Simulation summary

HSE06 run on diamond cubic Si (Fd-3m), As on Si's site next to Zn on Si's site, charge 0, spin 1/2, about Cs symmetry, nucleus: Si with 3 Si at 2.33 to 2.36 Å and 1 Zn at 2.41 Å, with the most spin, mean of 2 alike (remark: the isotropic part lacks core polarization) finished: principal ²⁹Si hyperfine value (smallest in size) = -45.8 MHz, principal ²⁹Si hyperfine value (middle in size) = -47.1 MHz, principal ²⁹Si hyperfine value (largest in size) = -118 MHz
transition-state theory on rev-vdW-DF2//r²SCAN+rVV10 run on bare Mo(110) surface, reaction Ru(tmm)(CO)3 → Ru(tmm)(CO)3* (between the inhibitors; Ru(tmm)(CO)3 = tricarbonyl(trimethylenemethane)ruthenium) at a full inhibitor layer of ethanol (bound by EtOH → C2H5O* + ½ H2; 5.9 per nm²), less one molecule per cell,, 10 Pa gas pressure, 1.54 nm² cell (remark: not checked against measurements; a lower path may exist; from a constrained structure, not a true saddle; the inhibitors move aside, over an unknown barrier; the reference layer relaxed to a lower form; the top may be a constrained point on the way into the layer; with estimated vibrations) finished: log10 of the net rate per site in s⁻¹, ignoring competing reactions (150 °C) = -14.8, log10 of the net rate per site in s⁻¹, ignoring competing reactions (250 °C) = -12.4, log10 of the net rate per site in s⁻¹, ignoring competing reactions (350 °C) = -10.7
ωB97M(2)//PBE0-D3(BJ) run on gas-phase reaction Ga(NEtMe)3 + HF → GaF(NEtMe)2 + HNEtMe (remark: not checked against measurements; the reactants first form a complex; the barrier from the reactants' complex may be much higher) finished: activation enthalpy at 298 K (one step, from separated reactants) = -45.1 kJ/mol
LC-ωPBE-D3(BJ)/SMD//B3LYP-D4 run on the aqueous reaction Si(OH)(NH2)(SiH3)2 + H2O2 → Si(OH)(NH2)(SiH3)(OSiH3) + H2O, undissociated molecules at 1 mol/L in pure water, no explicit solvent (remark: checked against only a few measurements) finished: Gibbs energy of reaction at 25 °C = -527.5 kJ/mol
rev-vdW-DF2 run on elementary step C₂H₆* + * → C₂H₅* + H* on CoSi₂(111) with Si termination finished: C-H distance in the transition state (breaking bond) = 1.46 Å, magnitude of the transition state's imaginary frequency (rigid slab) = 1222 cm-1, net Bader charge on the adsorbate in the transition state = -0.28 e, zero-point correction to the forward barrier = -0.15 eV
rev-vdW-DF2 run on OH adsorbate layer on the Si termination of C49-TiSi₂(021) (axis convention a < c < b), 1.36 nm² surface supercell (remark: not checked against measurements; the surface itself rearranges; lies above a mixture of thinner and denser layers in rev-vdW-DF2) finished: mean formation energy per adsorbate (14.7 per nm², against H2O(g) and H2(g)) = -1.07 eV
PBEsol + Boltzmann transport with a constant mean free path run on HfCoAs (Pnma), r2SCAN structure, axes b < a < c (remark: the same calculation in r2SCAN missed its lab check; its Fermi surface is small, so slight doping could change this greatly) finished: ordinary weak-field Hall coefficient at 295 K (negative if electron-like) (field along a) = -207 ×10⁻¹⁰ m³/C, ordinary weak-field Hall coefficient at 295 K (negative if electron-like) (field along b) = -2.83 ×10⁻¹⁰ m³/C, ordinary weak-field Hall coefficient at 295 K (negative if electron-like) (field along c) = 162 ×10⁻¹⁰ m³/C, ordinary weak-field Hall coefficient at 295 K (negative if electron-like) (averaged over directions) = -16.1 ×10⁻¹⁰ m³/C
HSE06 on r²SCAN geometries run on amorphous oxide with a metal composition of In:Ga:Zn = 5:1:3, In atom (neighbours O at 2.06, 2.12, 2.21, 2.23, 2.28 and 2.57 Å; nearest metal In at 3.18 Å; 4.34 Å from the defect) at an O vacancy (charge +1; the missing O was bonded to 4 In; nearest metals In at 2.0 Å, In at 2.3 Å, In at 2.4 Å, In at 2.6 Å and In at 3.7 Å) (remark: a learned potential made the glass; it may ionize in a larger cell; this form is never the stable one in HSE06) finished: net s spin on the atom (in its PAW sphere) = 0.004 electrons, net p spin on the atom (in its PAW sphere) = 0.001 electrons, net d spin on the atom (in its PAW sphere) = 0.000 electrons